Task: estimate the r2SCAN+rVV10 result for a free-standing (100) slab of polar orthorhombic (Pca21) ZrO2 with 6 cation layers (polar axis c, 1×2 cell, bare, doped with 1 Ge for Zr per 51 Å² cell, dopants in the second cation layer) (remark: not checked against measurements; includes the doped film's leaving its phase).
Answer: solution energy E_sol of Ge from rutile-type GeO2, with release of monoclinic ZrO2 -0.241 eV per Ge and vacuum-level offset of the doped film minus that of the undoped film (dopant-side face relative to the opposite face) -0.05 eV

Q: What does r2SCAN on r2SCAN+rVV10 geometries give for a free-standing (101) film of 6 cation layers cut from tetragonal (P42/nmc) Hf0.5Zr0.5O2 (indexed on a 3.6 × 3.6 × 5.2 Å cell, Hf and Zr in alternate planes, bare, doped with 1 Ge for Hf per 45 Å² cell, dopants in the outermost cation layer) (remark: not checked against measurements)?
A: The solution energy E_sol of Ge from rutile-type GeO2, with release of monoclinic HfO2 is 0.150 eV per Ge and the vacuum-level offset of the doped film minus that of the undoped film (dopant-side face relative to the opposite face) is -0.01 eV.